Calculated properties

tetragonal As1 Sc2 [P4/nmm, no. 129], (100) facet, 11.8-Å-thick slab; HISS+SOC; work function: 3.46 eV
tetragonal Co3 Ni2 Pd1 [P4/mmm, no. 123], (110) facet, 5.3-Å-thick slab; HSE06 (remark: doubtful: the cells may be in different spin or electronic states, so their differences needn't come from the stated change); work function: 4.24 eV
tetragonal In1 Mg1 Pt1 [I4mm, no. 107], (110) facet, 14.7-Å-thick slab; rev-vdW-DF2; work function: 4.39 eV
tetragonal Ag1 In1 Zr2 [P4/mmm, no. 123], (110) facet, 6.6-Å-thick slab; r2SCAN+rVV10; work function: 3.96 eV
trigonal Nb2 Ru1 [P-3m1, no. 164], (10-10) facet, 15.6-Å-thick slab; r2SCAN; work function: 3.86 eV
eta-AuSn4 [Ccce], (001) surface, 13.0 Å film; optB88-vdW; work function: 4.30 eV
tetragonal Mo9 W1 [P4/mmm, no. 123], (110) facet, 8.9-Å-thick slab; r2SCAN+SOC; work function: 4.63 eV
Cu1 S1 Sc2, thin (110)-oriented layer, roughly 10 angstroms thick, using the ordered phase's crystallographic axes, outermost scandium atoms replaced by aluminum; HSE06; work function: 3.78 eV
trigonal Cu2 Rh1 [P-3m1, no. 164], (0001) facet, 12.5-Å-thick slab; BLYP; work function: 4.68 eV
rhombohedral Ga1 O2 V1 [R-3m, no. 166], (11-20) facet, 6.9-Å-thick slab; r2SCAN+rVV10; work function: 3.94 eV
tetragonal La5 N1 S4 [I4/mmm, no. 139], (110) facet, 8.6-Å-thick slab; WC; work function: 2.16 eV
SrAgAl2Si [Imm2], (010) surface, 4.4 Å film; r2SCAN+SOC; work function: 3.45 eV
ZrTe2 [C2/m], (001) surface, 14.5 Å film; r2SCAN; work function: 4.89 eV
Y2PtAg [P4/mmm], (110) surface, 7.4 Å film; HSE06; work function: 3.16 eV
monoclinic Ag1 Ni1 Zn4 [C2/m, no. 12], (100) facet, 4.3-Å-thick slab; HSE06; work function: 3.45 eV
Nb1 W1, thin (111)-oriented layer, with a thickness of about 7 Å; r2SCAN+SOC; work function: 3.41 eV